First-principles data

Formula; System; Theory; Remark; IR intensity per cell with the field normal to the surface [km/mol]
α-cristobalite SiO2(101) with a single-silanol density of 4.9 nm⁻²; "band of the O-H stretch of weakly hydrogen-bonded OH bonded to Si (the lower in wavenumber of 2 such; one mode per cell) at the reacting site before the step Ga-O-H* + HfCl4 → Ga-O-HfCl3* + HCl (earlier: GaMe3 binds at O-H and loses Me as CH4, then H2O replaces the grafted group's Me with OH, releasing CH4 (twice)), in-plane cell area of 1.6 nm²"; rev-vdW-DF2; not checked against measurements; 16
pristine Si(001)(2×1); band of the Si-B stretch of BH2 bonded to Si (one mode per cell) at the reacting site after the step BH3(g) → BH2* + H* (at the two atoms of one dimer (bare Si and bare Si)), in-plane cell area of 2.4 nm²; rev-vdW-DF2; "not checked against measurements; the product may have lower forms"; 1.0
Mo(110) with a (2×1) half-layer of O in threefold hollows; "band of the antisymmetric deformation of CH3 bonded to Si (mixed with the antisymmetric deformation of CH3 bonded to N; umbrella of CH3 bonded to N; 7 modes per cell) at the reacting site after the step SiMe3(NMe2) → SiMe3* + NMe2*, in-plane cell area of 1.1 nm²"; PBEsol; "not checked against measurements; the product may have lower forms"; 7.9
amorphous InGaZnO4 surface carrying 6.9 × 10¹⁴ OH/cm²; "band of the bend of OH bonded to two Zn (mixed with the bend of OH bonded to Ga; the higher in wavenumber of 2 such; one mode per cell) at the reacting site before the step O-H* + O-SiH2(NEt2)* → (O)2SiH2* + HNEt2 (earlier: SiH2(NEt2)2 binds at O-H and loses NEt2 as HNEt2), in-plane cell area of 1.2 nm²"; rev-vdW-DF2; "not checked against measurements; one small patch, and a learned potential made the glass"; 1.2
amorphous Si3N4 surface carrying 4.3 × 10¹⁴ NH2/cm² and 4.3 × 10¹⁴ NH/cm²; "band of the bend of NH bonded to two Si (mixed with the rock of CH3 bonded to N; antisymmetric Si-N stretch of NH bonded to two Si; one mode per cell) at the reacting site after the step N-H* + Hf(NMe2)4 → N-Hf(NMe2)3* + HNMe2, in-plane cell area of 1.2 nm²"; rev-vdW-DF2; "not checked against measurements; one small patch, and a learned potential made the glass; the product may have lower forms"; 17
otherwise hydrogen-covered 3C-SiC(001)-2×1; "band of the Si-C stretch of CH bonded to C and Si (mixed with the motion of the slab's own bonds; 2 modes per cell) at the reacting site after the step C2H2(g) → C2H2* (at the two atoms of one dimer (bare Si and bare Si)), in-plane cell area of 1.5 nm²"; r²SCAN+rVV10; "not checked against measurements; the product may have lower forms"; 10
aminated monoclinic HfO2(001) bearing 3.8 μ-NH2 and 3.8 μ-OH per nm²; band of the symmetric N-H stretch of weakly hydrogen-bonded NH2 bonded to two Hf (2 modes per cell) at the reacting site after the step N-H* + HfCl4 → N-HfCl3* + HCl, in-plane cell area of 1.1 nm²; r²SCAN+rVV10; "not checked against measurements; the product may have lower forms"; 21
bare Ru(0001); "band of the antisymmetric deformation of CH3 bonded to N (the lower in wavenumber of 2 such; 2 modes per cell) at the reacting site before the step NMe2* → MeN=CH2* + H* (earlier: NMe2 is adsorbed alone), 1.0 nm² cell"; rev-vdW-DF2; not checked against measurements; 0.0
hydroxylated alpha-Al2O3 (0001) carrying 15.3 × 10¹⁴ bridging OH/cm²; "band of the bend of OH bonded to two Al (mixed with the rock of CH3 bonded to Si; the lower in wavenumber of 2 such; 3 modes per cell) at the reacting site before the step O-SiMe3* + ZnEt2 → O-ZnEt* + SiMe3Et (earlier: SiMe3(NMe2) binds at O-H and loses NMe2 as HNMe2), in-plane cell area of 1.4 nm²"; PBEsol; not checked against measurements; 23
bare Ir(111); band of the skeletal bend at Ti bonded to three Ir and three N (one mode per cell) at the reacting site after the step Ti(NMe2)4 → Ti(NMe2)3* + NMe2*, 1.0 nm² cell; rev-vdW-DF2; "not checked against measurements; the product may have lower forms"; 0.6